* low-quartz SiO₂(0001) with 2.8 HCl per nm² in addition to 9.7 geminal silanols per nm², one impact of a neutral 25 eV Ar atom, perpendicular incidence, target point 0.1 Å from the highest Si, line 1.83 Å from H lying 1.2 Å above the top and 1.46 Å from H lying 0.7 Å above the top, substrate at 0 K: r2SCAN molecular dynamics (remark: not checked against measurements; one trajectory, not a mean) exit angle of the scattered Ar from the surface normal 46 °, angle through which the reflected Ar projectile is deflected from its original direction 134 °